We ran r²SCAN+rVV10 with HSE06 band edges on TiO₂(101) [I4₁/amd] deposited on tetragonal InGaAs₂(100) [zincblende (110)] and found that its VBO (TiO₂ − InGaAs₂) is -3.25 eV and its CBO (TiO₂ − InGaAs₂) is -0.22 eV.